With PBE, we obtain for TiC (P6₃/mmc) an E_f of -0.64 eV per atom. Experiment gives TiC (NaCl type, Fm-3m) a formation enthalpy of -184.1 kJ/mol (298 K). Calculations on LiNiPO₄ (R-3) with PBEsol (remark: doubtful: it includes the strain energy of another functional's geometry) yield an E_f of -1.81 eV per atom. With r2SCAN, we obtain for VPdTe2S2 (P2/m) an E_f of -0.42 eV per atom. Calculations on SnCdS₂ (P4mm) with MS2 (remark: doubtful: it includes the strain energy of another functional's geometry) yield an E_f of -0.27 eV per atom. With PBE, we obtain for Ca₄InBi (P4mm) an E_f of -0.51 eV per atom. With PBEsol, we obtain for CaMgF4 (Cmcm) (remark: doubtful: it includes the strain energy of another functional's geometry) an E_f of -3.64 eV per atom. With LDA, we obtain for Na₄SSe (Amm2) (remark: doubtful: it includes the strain energy of another functional's geometry) an E_f of -1.01 eV per atom. With LDA, we obtain for Bi₂STe₂ (R3m) (remark: doubtful: it includes the strain energy of another functional's geometry) an E_f of -0.26 eV per atom. Calculations on PbMnPAs (P3m1) with LDA yield an E_f of 0.16 eV per atom. Calculations on PtAg₂Cu₃ (P4mm) with LDA yield an E_f of 0.00 eV per atom. With LDA, we obtain for PtPbCSn (P3m1) (remark: doubtful: it includes the strain energy of another functional's geometry) an E_f of 0.66 eV per atom. Calculations on BVO₄ (Cmmm) with TPSS (remark: doubtful: it includes the strain energy of another functional's geometry) yield an E_f of -1.71 eV per atom.